SevenNet-l3i5 (machine-learned potential) run on NaAgNb2O6 (R3, No. 146) finished: G_VRH = 23.69 GPa, E_VRH = 66.09 GPa, stiffness matrix element C11 = 169.5 GPa, stiffness matrix element C12 = 87.37 GPa, stiffness matrix element C13 = 67.76 GPa, stiffness matrix element C33 = 159.5 GPa